First-principles data

We ran r2SCAN+U on YCo<sub>4</sub>Au<sub>3</sub>O<sub>12</sub> (Im-3, #204) and found that its number of electrons in occupied 4d states per Y atom is 1.1, its barycentre of the filled part of the Y 4d band referenced to the valence band edge E<sub>v</sub> is -3.44 eV, its number of electrons in occupied 3d states per Co atom is 7.1, its barycentre of the filled part of the Co 3d band referenced to the valence band edge E<sub>v</sub> is -2.61 eV, its number of electrons in occupied 5d states per Au atom is 8.8 and its barycentre of the filled part of the Au 5d band referenced to the valence band edge E<sub>v</sub> is -3.68 eV.
We ran DFT-r2SCAN on MnPtGa (P-62m, #189) and found that its number of electrons in occupied 3d states per Mn atom is 5.5, its normalized first moment of the occupied Mn 3d projected density of states about E<sub>F</sub> is -3.06 eV, its number of electrons in occupied 5d states per Pt atom is 9.0, its normalized first moment of the occupied Pt 5d projected density of states about E<sub>F</sub> is -3.95 eV, its number of electrons in occupied 4s states per Ga atom is 1.2 and its normalized first moment of the occupied Ga 4s projected density of states about E<sub>F</sub> is -7.18 eV.
We ran r2SCAN+U on Ba<sub>2</sub>BiCu<sub>3</sub>O<sub>6</sub> (P4/mmm, #123) and found that its number of electrons in occupied 3d states per Cu atom is 9.4, its barycentre of the filled part of the Cu 3d band referenced to the valence band edge E<sub>v</sub> is -3.52 eV, its number of electrons in occupied 2p states per O atom is 5.2 and its barycentre of the filled part of the O 2p band referenced to the valence band edge E<sub>v</sub> is -2.72 eV.
We ran DFT-r2SCAN on Cr<sub>2</sub>SbS<sub>2</sub> (P2<sub>1</sub>/m, #11) and found that its number of electrons in occupied 3p states per S atom is 4.6 and its normalized first moment of the occupied S 3p projected density of states about E<sub>F</sub> is -3.58 eV.
When Cu<sub>3</sub>ScTe<sub>3</sub> (R-3, #148) is calculated with DFT-r2SCAN, the number of electrons in occupied 5p states per Te atom is 4.7 and the barycentre of the filled part of the Te 5p band referenced to the valence band edge E<sub>v</sub> is -3.74 eV.
We ran DFT-r2SCAN on Hf<sub>2</sub>Ni<sub>2</sub>Ga (Cmmm, #65) and found that its number of electrons in occupied 4p states per Ga atom is 2.5 and its normalized first moment of the occupied Ga 4p projected density of states about E<sub>F</sub> is -2.84 eV.
We ran r2SCAN+rVV10 on hexagonal close-packed xenon and found that its number of electrons in occupied 5p states per Xe atom is 6.0 and its barycentre of the filled part of the Xe 5p band referenced to the valence band edge E<sub>v</sub> is -0.75 eV.
When LaGe3 (R-3m) is calculated with DFT-r2SCAN, the number of electrons in occupied 4p states per Ge atom is 2.5 and the normalized first moment of the occupied Ge 4p projected density of states about E<sub>F</sub> is -3.24 eV.
When La4GeBi2 (I-42d) is calculated with r2SCAN+rVV10, the number of electrons in occupied 5d states per La atom is 2.1, the normalized first moment of the occupied La 5d projected density of states about E<sub>F</sub> is -1.98 eV, the number of electrons in occupied 4f states per La atom is 0.1, the normalized first moment of the occupied La 4f projected density of states about E<sub>F</sub> is -1.50 eV, the number of electrons in occupied 4s states per Ge atom is 1.4 and the normalized first moment of the occupied Ge 4s projected density of states about E<sub>F</sub> is -7.84 eV.
We ran r2SCAN+rVV10 on NaCu<sub>3</sub>TiTe<sub>4</sub> (P-43m, #215) and found that its number of electrons in occupied 3d states per Cu atom is 9.8, its barycentre of the filled part of the Cu 3d band referenced to the valence band edge E<sub>v</sub> is -2.11 eV, its number of electrons in occupied 3d states per Ti atom is 2.9, its barycentre of the filled part of the Ti 3d band referenced to the valence band edge E<sub>v</sub> is -2.17 eV, its number of electrons in occupied 5s states per Te atom is 1.8 and its barycentre of the filled part of the Te 5s band referenced to the valence band edge E<sub>v</sub> is -11.30 eV.
When Rb<sub>4</sub>PbPa<sub>3</sub>O<sub>12</sub> (Im-3m, #229) is calculated with DFT-r2SCAN, the number of electrons in occupied 6d states per Pa atom is 1.7, the normalized first moment of the occupied Pa 6d projected density of states about E<sub>F</sub> is -2.58 eV, the number of electrons in occupied 5f states per Pa atom is 1.5, the normalized first moment of the occupied Pa 5f projected density of states about E<sub>F</sub> is -1.51 eV, the number of electrons in occupied 2p states per O atom is 4.7 and the normalized first moment of the occupied O 2p projected density of states about E<sub>F</sub> is -1.55 eV.
We ran DFT-r2SCAN on Hf<sub>2</sub>Ge (I4/mcm, #140) and found that its number of electrons in occupied 5d states per Hf atom is 3.1, its normalized first moment of the occupied Hf 5d projected density of states about E<sub>F</sub> is -1.68 eV, its number of electrons in occupied 4s states per Ge atom is 1.2, its normalized first moment of the occupied Ge 4s projected density of states about E<sub>F</sub> is -9.19 eV, its number of electrons in occupied 4p states per Ge atom is 3.0 and its normalized first moment of the occupied Ge 4p projected density of states about E<sub>F</sub> is -3.35 eV.